* hexafluorobutadiene adsorbed on a free sheet of graphene, molecular adsorbate, areal density 0.77 nm⁻²: r2SCAN+rVV10 smallest interatomic distance between non-bonded adsorbate C and surface C atoms 3.23 Å